{"formula": "PCl4", "sg": "P-42_1m", "xc": "r²SCAN+D4", "computed energy gap [eV]": 2.52}
{"formula": "La4Mn2P2O5", "sg": "P-4m2", "xc": "DFT-r2SCAN", "maximum local magnetic moment [Bohr magnetons]": 3.71, "magnetisation μ_0M [T]": 0.00}